{"formula": "TaSbO5", "sg": "Pm, monoclinic", "xc": "GW (G₀W₀@PBE)", "calculated energy band gap [eV]": 2.7}